Cs₂K₂HgAs₂ in R-3m, neutral antisite Hg on the As sublattice, 28-atom cell, from the pure elements / vdW-DF-cx (remark: doubtful: it includes the strain energy of another functional's geometry) / ΔE_f 2.55 eV
ordered Hf₀.₅Ti₀.₅NiGe₂ in P4mm, neutral Ti self-interstitial, 32-atom cell, from the pure elements / r²SCAN / ΔE_f 1.33 eV
B₇P₄AsSb₂ in Cm, neutral B vacancy (site 3 of 7), 42-atom cell, from the pure elements / PBEsol / ΔE_f 2.03 eV
CaYPd6 in P4/mmm, neutral Pd vacancy (next to 2 Ca, 8 Pd and 2 Y), 32-atom cell, from the pure elements / HSE06 (remark: doubtful: it includes the strain energy of another functional's geometry) / ΔE_f 1.39 eV
ordered Zr₀.₄Ti₀.₆N in Immm, neutral B at an interstitial site, 50-atom cell, from the pure elements / HSE06 (remark: doubtful: it includes the strain energy of another functional's geometry) / ΔE_f 3.34 eV
MoNi₂Si₃ in Pmc2₁, neutral Ni vacancy (next to 3 Mo, 2 Ni and 5 Si), 24-atom cell, from the pure elements / PBEsol / ΔE_f 2.10 eV
BaRu₂Ge₂ in Fddd, neutral Ge vacancy, 30-atom cell, from the pure elements / r²SCAN / ΔE_f 4.44 eV
ordered In₀.₂Al₀.₈P₀.₈As₀.₂ in R3m, neutral antisite In on the Al sublattice (site 2 of 4), 40-atom cell, from the pure elements / HSE06 (remark: doubtful: it includes the strain energy of another functional's geometry) / ΔE_f 0.81 eV
SrLaAg₂Ge₂ in P-3m1, neutral C at an interstitial site, 24-atom cell, from the pure elements / HSE06 (remark: doubtful: it includes the strain energy of another functional's geometry) / ΔE_f 2.09 eV
MgLa2GeO6 in R-3, neutral O vacancy, 30-atom cell, from the pure elements / SevenNet-l3i5 (machine-learned potential) / ΔE_f 5.10 eV
ZrRhAl₂ in P4/mmm, neutral Al vacancy, 32-atom cell, from the pure elements / PET-OMat-S (machine-learned potential) / ΔE_f 2.52 eV
Mg₂Cd₅Se₂Te₅ in Cm, neutral Se vacancy (next to 1 Cd and 3 Mg), 42-atom cell, from the pure elements / PBEsol (remark: doubtful: it relaxed to a cell whose proportions differ from the given one's by over 8%) / ΔE_f 3.41 eV
SnGe₁₄C in P3m1, neutral Ge vacancy (site 11 of 14), 48-atom cell, from the pure elements / PET-OMAD-S (machine-learned potential) / ΔE_f 2.16 eV
YLuSc₂O₆ in R3, neutral Lu vacancy, 40-atom cell, from the pure elements / HSE06 / ΔE_f 13.98 eV
Pd9AuIn2 in P4/mmm, neutral In vacancy, 24-atom cell, from the pure elements / LAK (remark: doubtful: it includes the strain energy of another functional's geometry) / ΔE_f 2.26 eV
CsRbTe₃ in Cc, neutral antisite Cs on the Rb sublattice, 30-atom cell, from the pure elements / SevenNet-l3i5 (machine-learned potential) / ΔE_f -0.09 eV
ZrMn6AlSn5 in P-6m2, neutral Al-on-Sn antisite (site 3 of 4), 39-atom cell, from the pure elements / SOGGA (remark: doubtful: it includes the strain energy of another functional's geometry) / ΔE_f 0.08 eV
Y₂MnCuC in P4/mmm, neutral Cu vacancy, 30-atom cell, from the pure elements / PBEsol (remark: not the ground state) / ΔE_f 0.94 eV
TiRuAl₅ in P4/mmm, neutral Ti vacancy, 28-atom cell, from the pure elements / LDA (remark: doubtful: it includes the strain energy of another functional's geometry) / ΔE_f 1.65 eV
Zr₃PdCu₂Al₃ in P31m, neutral antisite Cu on the Al sublattice, 27-atom cell, from the pure elements / SevenNet-0 (machine-learned potential) / ΔE_f 1.07 eV
Pt5S4Se6 in P-3m1, neutral Se-on-Pt antisite (site 1 of 3), 45-atom cell, from the pure elements / BEEF-vdW (remark: doubtful: it includes the strain energy of another functional's geometry) / ΔE_f 1.63 eV
LiOsCl₆ in C2/m, neutral antisite Li on the Os sublattice, 32-atom cell, from the pure elements / HSE06 (remark: doubtful: it includes the strain energy of another functional's geometry) / ΔE_f 2.74 eV
CsNa2Bi in Pmmn, neutral Bi vacancy, 32-atom cell, from the pure elements / HSE06 (remark: doubtful: it includes the strain energy of another functional's geometry) / ΔE_f 2.56 eV
In2Al5As5Sb2 in Cm, neutral Sb vacancy (site 2 of 2), 42-atom cell, from the pure elements / PBEsol / ΔE_f 2.90 eV